* low-density amorphous InGaZnO4 (5.24 g/cm³), hydroxyl's O at an O vacancy holding two H (charge +2): HSE06 on r²SCAN geometries (remark: such values missed their lab check; a learned potential made the glass; some sites include a lasting rearrangement of the glass) size of the quadrupole coupling C_Q of ¹⁷O (mean over 8 sites) 6.25 MHz, size of the quadrupole coupling C_Q of ¹⁷O (lowest of 8 sites) 3.85 MHz, size of the quadrupole coupling C_Q of ¹⁷O (highest of 8 sites) 7.81 MHz, scatter (1σ) of the size of the quadrupole coupling C_Q of ¹⁷O (over 8 sites) 1.21 MHz